First-principles data

At the r2SCAN+D4 level, PtBiTe5Br3 (space group Cc, no. 9) shows a calculated density of 6.65 g/cc and an energy relative to competing phases of 109 meV per atom. At the hybrid DFT (HSE06) level, Li2MgGe (space group P63mc) shows a calculated density of 2.64 g/cc and an energy relative to competing phases of -26 meV per atom. According to DFT (r2SCAN), Al8Mn4Th (space group I4/mmm, no. 139) has a calculated density of 5.34 g/cc, an energy relative to competing phases of -5 meV per atom, a cohesive energy per atom of 4.01 eV per atom and a DOS(EF) of 0.44 per eV per atom. According to DFT (PBE), Hf5Sc2O13 (space group P1, no. 1) has a calculated density of 8.56 g/cc, an energy relative to competing phases of 61 meV per atom and a cohesive energy per atom of 7.47 eV per atom. According to DFT (r2SCAN), Hg2Ba8O7I2 (space group C222, no. 21) has a calculated density of 5.24 g/cc, an energy relative to competing phases of 127 meV per atom and a cohesive energy per atom of 4.37 eV per atom. According to optB86b-vdW, HBr phase III has a calculated density of 3.08 g/cc and an energy relative to competing phases of -96 meV per atom. As measured, HBr (cubic, Fm-3m) has a density of 2.78 g/cm³ (100 K). According to r2SCAN+D4, HgNO3 (space group C2/m, no. 12) has a calculated density of 5.61 g/cc. According to DFT (r2SCAN), GaTi3B2 (space group Pmm2, no. 25) has a calculated density of 5.31 g/cc, a cohesive energy per atom of 5.62 eV per atom and a DOS(EF) of 0.37 per eV per atom. At the DFT (PBE) level, Sn2Ni3Hf (space group P-3m1, no. 164) shows a calculated density of 10.30 g/cc, an energy relative to competing phases of 141 meV per atom, a cohesive energy per atom of 4.80 eV per atom and a DOS(EF) of 0.57 per eV per atom. According to DFT (r2SCAN), MnLa2K2Te5 (space group Cm, no. 8) has a calculated density of 4.68 g/cc, an energy relative to competing phases of 41 meV per atom and a cohesive energy per atom of 3.90 eV per atom. According to DFT (r2SCAN), Pt2YGe2 (space group I4/mmm, no. 139) has a calculated density of 11.22 g/cc, an energy relative to competing phases of 89 meV per atom, a cohesive energy per atom of 5.51 eV per atom and a DOS(EF) of 0.49 per eV per atom. At the DFT (r2SCAN) level, NH4Se2Br3 (space group C2, no. 5) shows a calculated density of 2.77 g/cc, an energy relative to competing phases of 34 meV per atom and a cohesive energy per atom of 2.68 eV per atom. At the DFT (PBE) level, Pb2TeO5 (space group C2/c) shows a calculated density of 8.32 g/cc, an energy relative to competing phases of -78 meV per atom and a cohesive energy per atom of 4.09 eV per atom. Experimentally, it has a density of 8.806 g/cm³ (ottoite, calculated from X-ray cell). At the DFT (r2SCAN) level, ordered Cs3.5Rb1.5AgAu4 (space group P4/mmm, no. 123) (no spin) shows a calculated density of 6.45 g/cc, a cohesive energy per atom of 2.26 eV per atom and a DOS(EF) of 0.03 per eV per atom. At the DFT (r2SCAN) level, Sn2Eu6CF (space group Fm-3m, no. 225) shows a calculated density of 7.35 g/cc, an energy relative to competing phases of 17 meV per atom, a cohesive energy per atom of 3.89 eV per atom and a DOS(EF) of 1.63 per eV per atom. At the DFT (r2SCAN) level, IrScLaO6 (space group C2/m, no. 12) shows a calculated density of 6.35 g/cc, an energy relative to competing phases of 24 meV per atom and a cohesive energy per atom of 6.01 eV per atom.